DFT results

formula; symmetry; system; functional; work function [eV]
CaCo3O6; Cmcm; (011) surface; r²SCAN; 5.51
Ta6ReAu; Pm-3, no. 200; (201) slab; r²SCAN; 4.36
Ca5LaCo6N6; C222, no. 21; (001) slab; r²SCAN; 2.41
Zr2Fe2In; Cmmm, no. 65; (041) slab; r²SCAN; 3.91